Simulation summary

Hf2V3Os (P63/mmc); r2SCAN; formation energy -0.37 eV atom⁻¹
ScCo2Be3 (P6/mmm); PBEsol; formation energy -0.31 eV atom⁻¹
V14OsSb (Pm-3m); PBEsol; formation energy -0.12 eV atom⁻¹
Li4TaAs3 (Ibca); r2SCAN; formation energy -0.67 eV atom⁻¹
CH2N2 (P21); r2SCAN; formation energy -0.13 eV atom⁻¹
Y2ScIr5Si2 (P4/mbm); r2SCAN; formation energy -1.03 eV atom⁻¹
SrSb3 (Pm-3m); r2SCAN+rVV10; formation energy -0.47 eV atom⁻¹
PbPo6Te2 (R-3); r2SCAN; formation energy -0.02 eV atom⁻¹